Simulation summary

crystal & space group & case & functional & result \\
\hline
tetragonal Cs$_6$Au$_4$BrCl & #139 & - & r²SCAN & lowest optical phonon at the zone centre (negative if imaginary) 22.92 cm⁻¹; mean electronic relative permittivity 4.122; long-wavelength refractive index (mean over directions) 2.030; birefringence (extraordinary less ordinary index) -0.091 \\
orthorhombic Cu$_5$Ga & #65 & - & MACE-MPA-0 (machine-learned potential) & lowest optical phonon at the zone centre (negative if imaginary) 131.7 cm⁻¹ \\
cubic TiCu$_3$ & #225 & - & EAM (force field) & lowest optical phonon at the zone centre (negative if imaginary) 172.5 cm⁻¹ \\
Ag4CaAs2 & R-3m & - & r²SCAN & lowest optical phonon at the zone centre (negative if imaginary) 47.79 cm⁻¹ \\
orthorhombic MgCu$_3$B & #38 & - & MACE-MPA-0 (machine-learned potential) & lowest optical phonon at the zone centre (negative if imaginary) 64.36 cm⁻¹ \\
orthorhombic Fr$_2$CuAgO$_4$ & #38 & uniaxial strain ∥ [100]: +3%, transverse dimensions constant & HSE06 & lowest optical phonon at the zone centre (negative if imaginary) 36.39 cm⁻¹ \\
hexagonal V$_4$GaSnC$_2$ & #187 & - & HSE06 & lowest optical phonon at the zone centre (negative if imaginary) 89.51 cm⁻¹ \\
rhombohedral Li$_4$SrSb$_2$ & #166 & strained +4.5% in shear between [1$\bar{1}$00] and [0001] & HSE06 & lowest optical phonon at the zone centre (negative if imaginary) 65.18 cm⁻¹ \\